ordered W0.375Mo0.625 in No. 99, fixed Ta3Mo5 cell / GGA-PBEsol / room-temperature resistivity 7.4 μΩ cm
Ta3C2Si in No. 194 / GGA-PBEsol / room-temperature resistivity 38.1 μΩ cm